{"compound": "Zn_Al in RhAl(110) (Al/Rh-terminated, site depth 4.3 Å)", "method": "rev-vdW-DF2", "height of Zn above the clean surface's top atoms [Å]": -4.32, "displacement of Zn from the lattice site [Å]": 0.01, "distance from Zn to the nearest Rh [Å]": 2.58, "distance from Zn to the nearest Al [Å]": 2.97, "Bader charge of Zn [e]": 0.38, "largest displacement of a host atom [Å]": 0.03}
{"compound": "ScAl7N8", "space_group": "Cm, #8", "system": "interstitial As (As_i), ordered alloy", "method": "r2SCAN", "remark": "the guest may have taken a host atom's site", "distance from the As atom to its nearest neighbour, Al (charge -3) [Å]": 2.24}
{"compound": "TiNiSi-type LaPtSn", "space_group": "Pnma", "system": "r2SCAN structure, axes b < a < c", "method": "HSE06 + Boltzmann transport with a constant relaxation time", "remark": "the same calculation in r2SCAN missed its lab check on Hall coefficients for a constant mean free path; the mean Hall coefficient's sign depends on the scattering that is assumed; so anisotropic that a polycrystal's value can lie far from the mean", "ordinary weak-field Hall coefficient at 295 K (negative if electron-like) (field along a) [×10⁻¹⁰ m³/C]": 6.46, "ordinary weak-field Hall coefficient at 295 K (negative if electron-like) (field along b) [×10⁻¹⁰ m³/C]": -1.81, "ordinary weak-field Hall coefficient at 295 K (negative if electron-like) (field along c) [×10⁻¹⁰ m³/C]": 6.67, "ordinary weak-field Hall coefficient at 295 K (negative if electron-like) (averaged over directions) [×10⁻¹⁰ m³/C]": 3.77}
{"compound": "gas-phase electron-impact dissociative ionization e + AgCl(PH3) → Ag(PH3)⁺ + Cl + 2e", "method": "ωB97M-V//ωB97X-D3(BJ)", "remark": "not checked against measurements", "thermochemical threshold energy at 0 K [eV]": 10.05}
{"compound": "Hf(cyclo[C(CH2)CHCHCHCH]) adsorbed on Si-terminated HfSi(210) (axes b < c < a)", "method": "r2SCAN+rVV10//rev-vdW-DF2", "remark": "the same calculation in rev-vdW-DF2 missed its lab check", "formation energy (against Hf(s), CH4(g) and H2(g)) [eV]": 5.81}
{"compound": "uncovered (111) face of iridium", "system": "Cl atom (bonded to Si, and to Ir of the surface; one of 3 alike) of intact adsorbed SiCl4, 0.98 nm⁻² coverage", "method": "r2SCAN+rVV10", "remark": "at best metastable, as a reacted form is lower", "bond length Cl-Si [Å]": 2.35, "bond length Cl-Ir (to the surface) [Å]": 2.42, "height above the adsorbate-free surface's top heavy atom [Å]": 2.5}
{"compound": "aminated monoclinic HfO2(001) with 3.8 × 10¹⁴ cm⁻² bridging NH2 and 3.8 × 10¹⁴ cm⁻² bridging OH", "system": "surface O atom (bonded to 2 Hf, and to Hf of the adsorbate; 0.4 Å below the adsorbate-free surface's top heavy atom) beside the adsorbed product of the step N-H* + HfCl4 → N-HfCl3* + HCl, 0.95 nm⁻² coverage", "method": "r2SCAN ΔSCF on r2SCAN+rVV10 geometries", "remark": "its lab check passed, but had no case like this; the surface is metastable, as it has a lower form; the product may have lower forms", "core-level O 1s binding energy (from the vacuum level of the adsorbate-free surface, calibrated to one measured line) [eV]": 534.78, "core-level O 1s binding-energy shift (relative to the substrate's own line) [eV]": 0.07, "initial-state part of the O 1s shift (relative to the substrate's own line) [eV]": -0.01, "final-state (screening) part of the O 1s shift (relative to the substrate's own line) [eV]": 0.08}
{"compound": "α-quartz SiO2", "space_group": "P3221", "system": "Zn on Si's site, charge -1, spin 1/2, about C2 symmetry, nucleus: Si with 4 O at 1.58 to 1.63 Å, 1.58 Å from the atom with the most spin, mean of 2 alike", "method": "DD-PBE0 on HSE06 geometries", "remark": "the isotropic part lacks core polarization", "isotropic ²⁹Si hyperfine coupling a [MHz]": 12.6, "axial ²⁹Si hyperfine coupling b (A∥ = a + 2b) [MHz]": -0.71}
{"compound": "cubic MgO (110) slab model (rock salt, Fm-3m, 10 cation layers, no substrate)", "system": "2×2 supercell, 5 HF adsorbed on each surface per 50 Å² cell", "method": "r2SCAN+rVV10", "remark": "not checked against measurements", "surface energy (mean of both faces, relative to the crystal and free HF at 0 K) [J/m2]": -1.75, "energy relative to the bulk rock salt (Fm-3m) phase and free HF at 0 K [meV per cation]": -270.3, "energy change from the bare film (per HF taken up, negative if favorable) [eV]": -2.755}
{"compound": "polar orthorhombic (Pca21) HfO2 with In on 6.25% of the cation sites and Nb on 6.25% of the cation sites", "system": "stress-free, one quasi-random Hf28In2Nb2O64 cell", "method": "HSE06", "remark": "not checked against measurements", "mean optical permittivity": 4.50}
{"compound": "gaseous hexafluorobutadiene (C4F6)", "system": "C atom (bonded to 2 F and C; one of 2 alike), isolated-molecule calculation", "method": "r2SCAN+rVV10", "bond length C-F [Å]": 1.31, "bond length C-C [Å]": 1.33}
{"compound": "deprotonation of [Pt(OH)4(H2O)2] to [Pt(OH)5(H2O)]⁻ and H⁺ in aqueous solution", "method": "ωB97M-V/SMD//B3LYP-D4 with 12 explicit outer waters", "remark": "this method missed its lab check; the method's mean absolute error on like measurements is 1.6 log units", "pKa at 25 °C": 5.1, "standard Gibbs energy of reaction at 25 °C [kJ/mol]": 29.3}
{"compound": "α-Al2O3(0001) (hydroxylated, 15.3 μ-OH/nm²)", "system": "ordered monolayer of the silanetriol C10H7F17O3Si (O-H* + R-Si(OH)3 → O-Si(OH)2R* + H2O, R = 1H,1H,2H,2H-perfluorodecyl)", "method": "optB88-vdW on rev-vdW-DF2 geometries", "remark": "not checked against measurements; the silanes aren't cross-linked; a small difference, which magnifies errors", "reaction energy per added molecule (on going from 2.56 to 3.41 per nm², negative if favourable) [eV]": -1.4}
{"compound": "amorphous InGaZnO4", "system": "In atom (neighbours O at 2.10, 2.11, 2.13, 2.16 and 2.35 Å; nearest metal Ga at 3.27 Å; 2.56 Å from the defect) at an O vacancy (charge +2; the missing O was bonded to 3 In and 1 Ga; nearest metals In at 2.2 Å, Ga at 2.4 Å, In at 2.4 Å, In at 2.6 Å and Ga at 3.4 Å)", "method": "r2SCAN", "remark": "not checked against measurements; a learned potential made the glass; without the cell's charged background, about 0.2 eV higher per unit of positive charge; with the core hole its sign may differ", "initial-state In 1s binding-energy shift (relative to its element's mean in the defect-free film) [eV]": 0.84, "initial-state In 1s binding-energy shift (relative to the same atom without the defect) [eV]": 0.42}
{"compound": "Al(CH3)2Cl on the mixed aluminum/cobalt-terminated CoAl (110) surface", "method": "optB88-vdW//rev-vdW-DF2", "remark": "the same calculation in rev-vdW-DF2 missed its lab check on binding energies; some starts fell apart, so it may be short-lived", "harmonic free energy of adsorption at 10 Pa (200 °C) [eV]": -0.22, "harmonic free energy of adsorption at 10 Pa (300 °C) [eV]": 0.04, "harmonic free energy of adsorption at 10 Pa (400 °C) [eV]": 0.30}
{"compound": "interstitial H near the pseudomorphic Al0.5Ga0.5N/GaN(0001) interface", "system": "2.4 Å into the Al0.5Ga0.5N from interface 1, the Ga face, (0001), of GaN against Al0.5Ga0.5N, bonded to 1 N at charge +1, bonded to 2 Al + 1 Ga at charge -1", "method": "TASK", "remark": "one site in one model; a metastable level in HSE06; the same calculation in HSE06 missed its lab check", "transition level above valence band of GaN (0/-1) [eV]": 1.35}
{"compound": "atomic Sc adlayer on Al/Sc-terminated Al3Sc(111)", "system": "surface cell area 1.16 nm²", "method": "optB88-vdW//rev-vdW-DF2", "remark": "not checked against measurements; at best metastable in rev-vdW-DF2; lies above a mixture of thinner and denser layers in rev-vdW-DF2; the program warned about an electronic state", "mean formation energy per adsorbate (12.1 per nm², against Sc(s)) [eV]": 0.19}
{"compound": "H-capped Si(110) with H bonded 1:1 to the top-layer Si atoms", "system": "Si atom (in C3H9Si; bonded to 3 C, and to Si of the surface) of the adsorbed product of the step Si-H* + SiMe3(NMe2) → Si-SiMe3* + HNMe2, 0.80 nm⁻² coverage", "method": "HSE06 ΔSCF on r2SCAN+rVV10 geometries", "remark": "its lab check passed, but had no case like this; the product may have lower forms", "core-level Si 2p3/2 binding energy (from the vacuum level of the adsorbate-free surface, calibrated to one measured line) [eV]": 104.58, "core-level Si 2p3/2 binding-energy shift (relative to the substrate's own line) [eV]": 0.62}
{"compound": "aqueous ionization of [Y(HO2)2(H2O)5]⁺ to [Y(HO2)2(OH)(H2O)3] and H⁺ accompanied by H2O loss", "system": "ligand, in any protonation state: peroxide", "method": "r2SCAN-D4/SMD//B3LYP-D4 with 12 explicit outer waters", "remark": "the same calculation in ωB97M-V/SMD missed its lab check; the method's mean absolute error on like measurements is 2.6 log units", "pKa at 25 °C": 5.8}
{"compound": "charge-compensated Ca-doped tetragonal Hf0.5Zr0.5O2 (P42/nmc) with Ca on 3.12% of cation sites and vacancies on 1.56% of O sites", "system": "epitaxial constraint: polar phase (111), biaxial strain +2%, orientation of lowest energy for this phase, 1 SQS, Zr16Hf15CaO63", "method": "r2SCAN", "remark": "not checked against measurements; the tetragonal cell is distorted, and is tetragonal only on average", "mean optical permittivity": 4.79}
{"compound": "regular Si-O bond near the interface of Al2O3 on Si(001)", "system": "0.0 Å into the Si from interface 1, the upper (001) face of Si against Al2O3, total charge 0, reaction: Si-O + H2 → Si-H + H-O", "method": "r2SCAN", "remark": "one path at one site in one model; not checked against measurements", "forward barrier [eV]": 2.37, "reverse barrier [eV]": 0.53, "reaction energy (final less initial state) [eV]": 1.85}
{"compound": "the reaction CH2C* → CH2* + C* on N-terminated ε-TaN(10-11)", "method": "harmonic transition-state theory on r2SCAN+rVV10//rev-vdW-DF2", "remark": "the same calculation in rev-vdW-DF2 missed its lab check on barriers", "log10 of the forward rate constant in s⁻¹ (200 °C)": -8.4, "log10 of the forward rate constant in s⁻¹ (300 °C)": -4.7, "log10 of the forward rate constant in s⁻¹ (400 °C)": -2.0, "log10 of the backward rate constant in s⁻¹ (300 °C, per site at unit coverages)": -2.5}
{"compound": "gas-phase dissociative ionization e⁻ + MoO2Cl(OtBu) → MoOCl(OtBu) + O⁺ + 2 e⁻", "method": "r2SCAN-D4//ωB97X-D3(BJ)", "remark": "not checked against measurements", "thermochemical threshold energy at 0 K [eV]": 20.36}
{"compound": "Ru(0001) with one hcp-bound O atom per four top-layer Ru atoms (2×2 periodicity)", "system": "N atom (bonded to 2 C and Si; one of 2 alike) of intact adsorbed SiMe2(NMe2)2, 0.99 nm⁻² coverage", "method": "PBEsol ΔSCF on r2SCAN+rVV10 geometries", "remark": "its lab check passed, but had no case like this", "core-level N 1s binding energy (from the Fermi level, calibrated to one measured line) [eV]": 398.52}
{"compound": "ferroelectric orthorhombic zirconium(IV) oxide", "system": "interstitial F (F_i), under the most favourable growth conditions for the dopant, Δμ_F = -2.82 eV relative to the elemental phase", "method": "r2SCAN with HSE06 band edges", "remark": "a lower state may be missing; not checked against measurements", "formation energy with Fermi level at valence band top (charge 0) [eV]": 2.55, "formation energy with Fermi level at valence band top (charge -1) [eV]": 3.91, "formation energy with Fermi level in mid gap [eV]": 1.16}
{"compound": "amorphous In-Zn mixed oxide with a molar In-to-Zn ratio of 1:1", "system": "In atom (bonded to 5 O; 2.14 Å from the defect) at an O vacancy (charge +2; the missing O was bonded to 3 In; nearest metals In at 1.9 Å, In at 2.1 Å, In at 2.6 Å, Zn at 2.9 Å and Zn at 3.3 Å)", "method": "r2SCAN", "remark": "such values missed their lab check, which had only other elements; a learned potential made the glass", "quadrupole coupling C_Q of ¹¹⁵In [MHz]": -164, "field-gradient asymmetry η": 0.88}
{"compound": "Si(CH3)(OH)2–OSiH3 + H2SO4 (aqueous Si–O cleavage, low-k organosilicate cluster model)", "system": "3 extra explicit H2O, [preassociated etchant] = 1 M, associative alternative to the lowest-energy path found", "method": "PBE0-D3(BJ)/SMD//B3LYP-D4", "remark": "this method missed its lab check", "Gibbs energy barrier at 25 °C (largest rise from the reactants or any minimum reached first) [kJ/mol]": 81.6}
{"compound": "wurtzite Al0.83Sc0.17N with In on 4.17% of the cation sites", "system": "stress-free, one quasi-random Al38Sc8In2N48 cell", "method": "HSE06", "longitudinal sound speed along c at open circuit [km/s]": 9.55}
{"compound": "CNH on the mixed cobalt/silicon-terminated CoSi (100) surface", "method": "optB88-vdW//rev-vdW-DF2", "remark": "the same calculation in rev-vdW-DF2 missed its lab check", "formation energy (against CH4(g), NH3(g) and H2(g)) [eV]": 1.62}
{"compound": "bare Mo(110) versus amorphous Si3N4 with 4.3 NH2 and 4.3 NH per nm²", "system": "initial uptake of MoCl5 after the inhibitor tris(dimethylamino)(methyl)silane (100 Pa; a layer with a one-molecule gap in each cell wherever it stays), precursor at 10 Pa", "method": "transition-state theory on optB88-vdW//r2SCAN+rVV10 (no better than guessing on published processes)", "remark": "r2SCAN+rVV10 missed its lab check on sticking probabilities; first steps on ideal surfaces, not a film's selectivity; one patch of a glass that a learned potential made; the slab has a lower form; this approach missed its lab check on selectivity; uptake on Mo(110) may be too high; uptake on Si3N4 may be too high", "log10 of the uptake rate on Mo(110) over that on Si3N4 (250 °C)": 0.0, "log10 of the uptake rate on Mo(110) over that on Si3N4 (400 °C)": 0.0}
{"compound": "the aqueous conversion of [Hf(H3SiO4)(OH)(H2O)5]²⁺ (distorted pentagonal bipyramidal, singlet, ligand bound by 1 O, protonated at O ×3) to [Hf(H3SiO4)(OH)(H2O)6]²⁺ (dodecahedral, singlet, ligand bound by 1 O, protonated at O ×3)", "system": "balanced by liquid water; ligand, in any protonation state: silicate", "method": "r2SCAN-D4/SMD//B3LYP-D4 with no outer waters", "remark": "not checked against measurements", "standard Gibbs energy change at 25 °C [kJ/mol]": 8.1}
{"compound": "W(110), with half a layer of O in threefold hollows (2×1)", "system": "etch step HF(g) → F (on 1 W) + H (on 1 O) (HF splitting its H-F bond, starting over W and O), 1.13 nm² surface cell", "method": "transition-state theory on RPBE//r2SCAN+rVV10", "remark": "not checked against measurements", "log10 of the rate of crossing the barrier in s⁻¹ (from the gas at 1 Torr, per free site, 600 °C)": 2.1}